Calculated properties

LiSbS2 in Pna21 / r²SCAN / ΔE_f: -0.75 eV/atom
Cr2Se2BrCl in Pmm2 / r2SCAN+rVV10 / ΔE_f: -1.05 eV/atom
Li2MnS2 in I212121 / GGA-PBEsol / ΔE_f: -0.99 eV/atom
Cu3O2(ClO4)2 in R-3m / r2SCAN+rVV10 / ΔE_f: -0.18 eV/atom
Li2BeGeO4 in I-4 / PBE0 / ΔE_f: -2.26 eV/atom
Nb3Ni4IrPt2 in C2/m / r²SCAN / ΔE_f: -0.45 eV/atom
K3YIr2O9 in P-3m1 / r²SCAN / ΔE_f: -1.67 eV/atom
rhenium pentachloride in C2221 / r2SCAN+rVV10 / ΔE_f: -0.84 eV/atom [measured: ReCl5 (P21/c): formation enthalpy = -360 kJ/mol, or -0.622 eV/atom (single crystal, 298 K)]
PbThI6 in P-31c / r2SCAN+rVV10 / ΔE_f: -1.11 eV/atom
ZnHfN2 in P3m1 / r²SCAN / ΔE_f: -1.17 eV/atom
LiBe5 in F-43m / r²SCAN / ΔE_f: 0.06 eV/atom
MgWNi6 in P4/mmm / r²SCAN / ΔE_f: -0.10 eV/atom